First-principles data

La-Ru-Zn compound LaRu2Zn3 (P6/mmm, no. 191) by SevenNet-l3i5 (machine-learned potential) -> heat of formation -0.23 eV atom⁻¹